DFT results

When NbCoAl (010) (Pnma, no. 62) (7.7 Å thick layer) is calculated with HSEsol, the theoretical band gap is 0.00 eV.

When the (100) surface of BaCaPt (P4/nmm) (11.8 Å film) is calculated with r2SCAN+rVV10, the density of states within about 0.2 eV of the Fermi level is 0.537 states/eV per atom.